When B incorporated on the Si sublattice in beta-silicon nitride (neutral defect, S = 1/2, directionally averaged) is calculated with HSE06 (partly with r2SCAN force constants) + T-matrix and Boltzmann transport (remark: the same calculation in r2SCAN missed its lab check; leaves out scattering by the defect's spin or reorientation; this method makes the pure crystal's conductivity far too high; a defect's relative effect may be much too large), the threshold defect concentration (lowering the lattice thermal conductivity at 300 K by 10%) is 2.3e+19 cm⁻³ and the threshold defect concentration (lowering the lattice thermal conductivity at 300 K by 50%) is 4.3e+20 cm⁻³.
We ran vdW-DF2 on Zr(NEtMe)4 adsorbed on bare Al(111) (adsorbed without dissociation, 0.69/nm²) and found that its shortest bond from adsorbate N to surface Al is 2.01 Å.
We ran RPBE on rescaled r2SCAN geometries on an isolated 1.24 nm thick (100) slab of cobalt disilicide (space group Fm-3m, No. 225) (9 atomic layers thick, Si-terminated top and bottom, top side covered with 7.1 ordered O adatoms per nm², current in the [001] direction at 300 K) (remark: not checked against measurements) and found that its ballistic conductance per width (Fermi level shifted by -0.2 eV) is 10.0 G₀/nm, its ballistic conductance per width (Fermi level shifted by -0.1 eV) is 9.38 G₀/nm, its ballistic conductance per width (Fermi level shifted by +0.1 eV) is 8.52 G₀/nm and its ballistic conductance per width (Fermi level shifted by +0.2 eV) is 8.23 G₀/nm.
When Rh incorporated on the Ga sublattice in GaAl3P4 (space group P-43m, No. 215) (atomically ordered alloy) is calculated with HSE06 (remark: less sure for a partly filled d or f shell; a charge may not be stable), the transition level above valence band (+2/+1) is 0.12 eV, the transition level below conduction band (+2/+1) is 2.18 eV, the transition level above valence band (-1/-2) is 2.30 eV and the transition level below conduction band (-1/-2) is 0.01 eV.
We ran optB88-vdW//rev-vdW-DF2 on the reaction HfH(NH2)CpCl2* → HfH(NH2)CpCl* + Cl* on Hf/N-terminated HfN(100) (remark: this method puts whole depositions too far uphill) and found that its reaction energy (each species adsorbed separately) is -0.36 eV.
We ran r2SCAN+rVV10 on a regular In-O bond near the interface of Al2O3 on cation-terminated In0.5Ga0.5As(001) (0.5 Å into the amorphous Al2O3 from interface 1, the upper cation-terminated (001) face of In0.5Ga0.5As against Al2O3, total charge 0, reaction: among the atoms of In-O + HF, a step that breaks In-O and F-H and forms O-H) (remark: one path at one site in one model; a more direct path may be much lower; not checked against measurements) and found that its energy of the transition state relative to the neutral site alone and HF in the gas is 0.33 eV.
We ran transition-state theory on PBEsol with r2SCAN+rVV10's prefactor on a single Ni adatom on Cu(110) (remark: the same calculation in r2SCAN+rVV10 missed its lab check on barriers) and found that its rate per path of hopping in the easiest direction (25 °C) is 1.3e+06 s⁻¹, its rate per path of hopping in the easiest direction (100 °C) is 2.4e+07 s⁻¹, its rate per path of hopping in the easiest direction (250 °C) is 6.7e+08 s⁻¹ and its rate per path of hopping in the easiest direction (400 °C) is 4.3e+09 s⁻¹.
When tetragonal P42/nmc Hf0.5Zr0.5O2 co-doped with Sc on 3.12% of cation sites and F on 1.56% of anion sites (zero pressure, one Zr16Hf15ScO63F SQS) is calculated with r2SCAN (remark: not checked against measurements), the calculated band gap (counting any defect levels) is 4.80 eV.
When Ga-site-doped InGaZnO4 (R3m, W/(W + Ga) = 4 at.%, N_W = 4.9×10²⁰ cm⁻³) (Ga and Zn in separate layers, periodic neutral dopants, undoped r2SCAN lattice, site symmetry 3m, no SOC) is calculated with TASK on r2SCAN geometries (remark: the same calculation in HSE06 missed its lab check; another form is close in energy, and other methods may prefer it), the calculated change in the band gap (undoped host with as many electrons in jellium) is -0.011 eV, the rise of the absorption edge (undoped host with as many electrons in jellium) is 0.714 eV, the optical effective mass (undoped host with as many electrons in jellium) is 0.367 m_e and the unscreened plasma energy (undoped host with as many electrons in jellium) is 1.36 eV.
We ran r2SCAN+rVV10//rev-vdW-DF2 on Ni(dmap)2 adsorbed on Al/Ni-terminated NiAl(110) precovered with 4.9 C2H5 per nm² (1.64 nm² cell, dmap: 1-dimethylamino-2-propoxide) (remark: the same calculation in rev-vdW-DF2 missed its lab check on clean surfaces) and found that its adsorption energy (negative if bound) is -0.82 eV.
We ran LAK on r2SCAN geometries on a Ga atom (bonded to 4 O at 1.81 to 1.89 Å) in amorphous In-Ga oxide (In:Ga = 1:2) (defect-free, quenched sample 4) (remark: such values missed their lab check; a learned potential made the glass) and found that its quadrupole coupling C_Q of ⁷¹Ga is -12.2 MHz.
We ran r2SCAN+rVV10 on the reaction Si-O + HCl → Si-Cl + H-O of one molecule with one Si-O bond in HfSiO4 with an amorphous structure (lowest identified by screening such bonds) (remark: barely checked against measurements; a learned potential made the glass; probably about 0.2 eV too low, to judge by coupled cluster on molecules; the search is unsure in glasses with a metal; the molecule may have easier ways to react; may be too high, as the bonds picked for it gave no value; the attacked bond doesn't fully break) and found that its transition-state energy (relative to the free gas and the empty glass) is 1.72 eV.
We ran RPBE on r2SCAN geometries on amorphous Ni60Nb40 with one Ni atom replaced by Be (average over sites) (remark: not checked against measurements; a learned potential made the glass; some hops differ from the host atom's; only 2 sites gave a value; sites were chosen for an easy hop of the host's atom) and found that its binding energy to a neighbouring Ni vacancy (positive if they attract) is -0.18 eV.
We ran r2SCAN on an H on metal at interstitial H (charge -1) in amorphous In-Ga-Zn-O (In:Ga:Zn = 2:1:3) (remark: such values missed their lab check, which had only other elements; a learned potential made the glass; some sites aren't minima in HSE06; some sites include a lasting rearrangement of the glass; most sites probably have a lower form) and found that its size of the quadrupole coupling C_Q of ²H (mean over the 3 sites where it's bonded to 1 In and 1 Ga) is 0.066 MHz, its size of the quadrupole coupling C_Q of ²H (mean over the 5 sites where it's bonded to 1 In and 1 Zn) is 0.067 MHz, its size of the quadrupole coupling C_Q of ²H (mean over the 7 sites where it's bonded to 2 Zn) is 0.061 MHz and its size of the quadrupole coupling C_Q of ²H (mean over the 3 sites where it's bonded to 3 Zn) is 0.061 MHz.
We ran DD-r2SCAN on a vacancy of Al in zinc-blende AlAs (space group F-43m) (net spin 1 μB at charge -2 and 0 μB at charge -3) (remark: such barriers missed their lab check, and real ones can be far lower) and found that its classical capture barrier from the configuration-coordinate curves (electron capture at charge -2) is 0.16 eV, its Marcus capture barrier (electron capture at charge -2) is 0.20 eV and its Marcus capture barrier (hole capture at charge -3) is 1.04 eV.
We ran rev-vdW-DF2//r2SCAN+rVV10 on the reaction Pb* + 2 F* + 2 C2H6(g) → Pb vacancy + Pb(C2H5)2(g) + 2 HF(g) at a top Pb atom (originally bonded to 7 F) on β-PbF2(111) surface (periodic surface cell, 1.35 nm² in area) (remark: r2SCAN+rVV10 missed its lab check on which materials etch; may include a rearrangement of the surface; the vacancy's form may be peculiar to r2SCAN+rVV10) and found that its overall reaction energy per atom removed is 6.46 eV.